MACE-MPA-0 (machine-learned potential) run on monoclinic Ti3NbGe5Si3 in P2, V_Ti^{×} (next to 5 Ge, 2 Nb, 5 Si and 2 Ti), 36-atom cell, from the pure elements finished: E_f = 3.12 eV
PBEsol run on tetragonal Ir4Rh5Ni in P4/mmm finished: V/N = 13.4 Å³ per atom
r2SCAN+rVV10 run on orthorhombic YLuS3 (110) surface in Cmcm, 10.7 Å film finished: electron affinity χ = 4.40 eV
HSE06 run on YNb2B6 in P6/mmm, (10-10) surface, 14.1 Å film finished: work function = 5.17 eV